Calculated properties

ZrSnSe₄, 2D slab by GGA-PBEsol -> formation energy per atom -0.77 eV per atom
Fe₄Ta₂O₉ [P1, no. 1] by PBE+U -> formation energy per atom -2.39 eV per atom
NaLiBr2 [P4/mmm] by LDA -> formation energy per atom -1.79 eV per atom
Ti₂TaWCo₈ [R3m, no. 160] by GGA-PBE -> formation energy per atom -0.19 eV per atom
Hg₃ZnS₂Se₂ [I4/mmm, no. 139] by PET-MAD-S 1.6 (machine-learned potential) -> formation energy per atom -0.22 eV per atom
TiNbMoSi₆ [P2, no. 3] by MACE-MPA-0 (machine-learned potential) -> formation energy per atom -0.54 eV per atom
In₃AlSe₄ [I4̄2m, no. 121] by PET-OMat-S (machine-learned potential) -> formation energy per atom -0.57 eV per atom
SrGa2TiO6 [R32] by GGA-PBEsol -> formation energy per atom -2.28 eV per atom
Ba₂SrTi₃O₉ [Cm, no. 8] by rSCAN (remark: doubtful: it includes the strain energy of another functional's geometry) -> formation energy per atom -3.47 eV per atom
Cr2Nb3N5 [P-6m2] by PET-OMat-S (machine-learned potential) -> formation energy per atom -0.82 eV per atom
ScB₅N₆ [P6̄m2, no. 187] by LDA (remark: doubtful: it includes the strain energy of another functional's geometry) -> formation energy per atom -0.64 eV per atom
zirconium germanate [P4/mmm, no. 123] by GGA-PBEsol -> formation energy per atom -2.18 eV per atom
HfZrV₂O₈ [C222, no. 21] by GGA-PBE -> formation energy per atom -2.86 eV per atom
A15 Mo3Si [Pm-3n] by r²SCAN -> formation energy per atom -0.33 eV per atom [measured: formation enthalpy = -116.5 kJ/mol (cubic)]
Mo₄BCP₂ [P3̄m1, no. 164] by SevenNet-0 (machine-learned potential) -> formation energy per atom -0.52 eV per atom
CaAl₂TiO₆ [P4/mmm, no. 123] by SCAN -> formation energy per atom -2.98 eV per atom
FeMoPSb [P3m1, no. 156] by MACE-MPA-0 (machine-learned potential) -> formation energy per atom -0.16 eV per atom
GaTaCGe [P3m1] by PET-OMat-S (machine-learned potential) -> formation energy per atom 0.54 eV per atom
HfSnC₂ [P3m1, no. 156] by r²SCAN (remark: doubtful: it includes the strain energy of another functional's geometry) -> formation energy per atom 0.06 eV per atom
Li₂NiHfS₄ [P2/m, no. 10] by PET-OMat-S (machine-learned potential) -> formation energy per atom -1.14 eV per atom
Cs₂Pb₂Cl₃Br₃ [P4mm, no. 99] by PBEsol+D3 (remark: doubtful: it includes the strain energy of another functional's geometry) -> formation energy per atom -1.59 eV per atom
TaNbCo₄ [F4̄3m, no. 216] by PET-OMat-S (machine-learned potential) -> formation energy per atom -0.19 eV per atom
Mn₃Co₅ [Im3̄m, no. 229] by GGA-PBE -> formation energy per atom 0.00 eV per atom
Al₃GaO₆ [R3, no. 146] by LDA -> formation energy per atom -3.18 eV per atom